Computed values

Crystal & Case & Theory & Remark & Result \\
\hline
the aqueous cleavage of the B-N bond of B(OH)2-NHSiH3 (a cluster model of SiBN) by H3PO4 & 3 further explicit waters, etchant at 1 mol/L, associative path & LC-ωPBE-D3(BJ)/SMD//B3LYP-D4 & this method missed its lab check; the change with temperature is unreliable & common logarithm of the transition-state theory (TST) rate per bond per second in 1 molar etchant at 80 °C 3.7; common logarithm of the transition-state theory (TST) rate per bond per second in 1 molar etchant at 160 °C 3.6 \\
aqueous cleavage of the Si-Ge bond of Si(OSiH3)2(GeH3)-GeH3 (a cluster model of SiGe under its native oxide) by HF & associative pathway, 3 additional explicit waters, etchant concentration 1 mol/L & r²SCAN-D4/SMD//B3LYP-D4 & this method missed its lab check; the change with temperature is unreliable; ωB97M-V's barriers for Ge and SiGe are far above those from measured etch rates & common logarithm of the transition-state theory (TST) rate per bond per second in 1 molar etchant at 80 °C 2.4 \\
aqueous cleavage of the Si-O bond of Si(CH2Cl)(OH)2-OSiH3 (a cluster model of a low-k film or a silane's monolayer) by water & +3 explicit H2O, pure H2O, associative & r²SCAN-D4/SMD//B3LYP-D4 & this method missed its lab check; the change with temperature is unreliable & base-10 logarithm of the per-bond Eyring rate (s⁻¹) in neat water at 80 °C -0.1; base-10 logarithm of the per-bond Eyring rate (s⁻¹) in neat water at 160 °C 0.4 \\
hydrolysis of the Zr–N bond by liquid water in the Zr(OH)$_3$-NH$_2$ cluster model of an oxidized zirconium nitride surface & +3 explicit H2O, pure H2O, hydrolysis & LC-ωPBE-D3(BJ)/SMD//B3LYP-D4 & this method missed its lab check; the change with temperature is unreliable; the metal has fewer neighbors than in many solids, so may react far more easily than its film; the metal may hold too few waters; ωB97M-V's barriers on metals are below measured ones & base-10 logarithm of the per-bond Eyring rate (s⁻¹) in neat water at 80 °C 5.6; base-10 logarithm of the per-bond Eyring rate (s⁻¹) in neat water at 160 °C 6.9 \\
aqueous-phase Si–N bond cleavage by H2O in the silicon nitride model cluster Si(NHSiH$_3$)(NH$_2$)$_2$-NH$_2$ & +3 explicit H2O, pure H2O, associative & ωB97M-V/C-PCM//B3LYP-D4 & this method missed its lab check; the change with temperature is unreliable; ωB97M-V's Si-N barriers are far below those from measured etch rates & base-10 logarithm of the per-bond Eyring rate (s⁻¹) in neat water at 80 °C -0.5; base-10 logarithm of the per-bond Eyring rate (s⁻¹) in neat water at 160 °C 0.5 \\
GeH$_2$(SiH$_3$)–OH + H$_3$O⁺(aq) (Ge–O acid hydrolysis, SiGe cluster model) & associative pathway, 3 additional explicit waters, etchant concentration 1 mol/L & ωB97M-V/C-PCM//B3LYP-D4 & this method missed its lab check; the change with temperature is unreliable & common logarithm of the transition-state theory (TST) rate per bond per second in 1 molar etchant at 80 °C 6.6; common logarithm of the transition-state theory (TST) rate per bond per second in 1 molar etchant at 160 °C 6.0 \\
Si-O bond-breaking step in wet etching of low-k OSG (modeled by the Si(CH$_3$)(OH)$_2$-OSiH$_3$ cluster) by aqueous F⁻ & associative pathway, 3 additional explicit waters, etchant concentration 1 mol/L & DLPNO-CCSD(T)/CBS//B3LYP-D4 plus ωB97M-V/SMD solvation & this method missed its lab check; the change with temperature is unreliable & common logarithm of the transition-state theory (TST) rate per bond per second in 1 molar etchant at 80 °C 1.2 \\
cleavage of the Si–O bond by aqueous F⁻ in the Si(OH)$_3$-OSiH$_3$ cluster model of SiO$_2$ & associative pathway, 6 additional explicit waters, etchant concentration 1 mol/L & r²SCAN-D4/SMD//B3LYP-D4 & this method missed its lab check; the change with temperature is unreliable & common logarithm of the transition-state theory (TST) rate per bond per second in 1 molar etchant at 80 °C 3.8 \\
Si–C bond scission in Si(OSiH$_3$)$_2$(OH)-CH$_3$, a molecular model of low-k organosilicate glass, via acidic hydrolysis with H$_3$O⁺ in water & microsolvated by 3 additional H2O, c(etchant) = 1 mol/L, dissociative path & PBE0-D3(BJ)/SMD//B3LYP-D4 & this method missed its lab check; the change with temperature is unreliable; probably too high, as the hydronium must stay beside the bond & common logarithm of the transition-state theory (TST) rate per bond per second in 1 molar etchant at 80 °C -16.2; common logarithm of the transition-state theory (TST) rate per bond per second in 1 molar etchant at 160 °C -12.7 \\
the aqueous cleavage of the Si-Si bond of SiH2-SiH2 in the ring SiH2(SiH2)3 (a cluster model of amorphous silicon) by HF & 3 further explicit waters, etchant at 1 mol/L, associative path & DLPNO-CCSD(T)/CBS//B3LYP-D4 plus ωB97M-V/SMD solvation & this method missed its lab check; the change with temperature is unreliable & common logarithm of the transition-state theory (TST) rate per bond per second in 1 molar etchant at 80 °C -1.4 \\
aqueous Si(OH)$_3$-OPO(OH)$_2$ + H$_3$O⁺ reaction (acid hydrolysis of the Si–O bond, cluster model of phosphosilicate glass) & associative pathway, 3 additional explicit waters, etchant concentration 1 mol/L & ωB97M-V/C-PCM//B3LYP-D4 & this method missed its lab check; the change with temperature is unreliable; probably too high, as the hydronium must stay beside the bond & common logarithm of the transition-state theory (TST) rate per bond per second in 1 molar etchant at 80 °C 1.7; common logarithm of the transition-state theory (TST) rate per bond per second in 1 molar etchant at 160 °C 1.5 \\
aqueous reaction Si(OH)$_2$NH(SiH$_2$NH)$_3$ (ring cluster model of silicon nitride) + H$_3$O⁺ with acid hydrolysis of the Si–N bond at Si(OH)$_2$-NH & associative pathway, 3 additional explicit waters, etchant concentration 1 mol/L & LC-ωPBE-D3(BJ)/SMD//B3LYP-D4 & this method missed its lab check; the change with temperature is unreliable; ωB97M-V's Si-N barriers are far below those from measured etch rates & common logarithm of the transition-state theory (TST) rate per bond per second in 1 molar etchant at 80 °C 4.8; common logarithm of the transition-state theory (TST) rate per bond per second in 1 molar etchant at 160 °C 4.3 \\
wet-etch step in which H$_3$PO$_4$ in water breaks the Si-Ge bond of the SiGe cluster model Si(GeH$_3$)(OH)$_2$-GeH$_3$ & associative pathway, 3 additional explicit waters, etchant concentration 1 mol/L & ωB97M-V/C-PCM//B3LYP-D4 & this method missed its lab check; the change with temperature is unreliable; ωB97M-V's barriers for Ge and SiGe are far above those from measured etch rates & common logarithm of the transition-state theory (TST) rate per bond per second in 1 molar etchant at 80 °C -0.3; common logarithm of the transition-state theory (TST) rate per bond per second in 1 molar etchant at 160 °C 0.0 \\
Si(CH$_3$)(OH)$_2$–NHSiH$_3$ + H$_3$O⁺(aq) (Si–N acid hydrolysis, SiCN cluster model) & associative pathway, 3 additional explicit waters, etchant concentration 1 mol/L & PBE0-D3(BJ)/SMD//B3LYP-D4 & this method missed its lab check; the change with temperature is unreliable; ωB97M-V's Si-N barriers are far below those from measured etch rates & common logarithm of the transition-state theory (TST) rate per bond per second in 1 molar etchant at 80 °C 4.7; common logarithm of the transition-state theory (TST) rate per bond per second in 1 molar etchant at 160 °C 4.3 \\
aqueous oxidation of the Si-Si bond of SiF-Si across the dimer of a nine-atom cage cut from Si(100) and capped with H (a cluster model of silicon) by H2O2 & explicit solvation by 3 extra waters, 1 molar etchant, oxidation in more than one elementary step & ωB97M-V/C-PCM//B3LYP-D4 & this method missed its lab check; the change with temperature is unreliable & common logarithm of the transition-state theory (TST) rate per bond per second in 1 molar etchant at 80 °C -3.1 \\
wet-etch step in which HF in water breaks the Si-N bond of the SiCN cluster model Si(CH$_3$)(OH)$_2$-NHSiH$_3$ & associative pathway, 3 additional explicit waters, etchant concentration 1 mol/L & PBE0-D3(BJ)/SMD//B3LYP-D4 & this method missed its lab check; the change with temperature is unreliable; ωB97M-V's Si-N barriers are far below those from measured etch rates & common logarithm of the transition-state theory (TST) rate per bond per second in 1 molar etchant at 80 °C 3.6 \\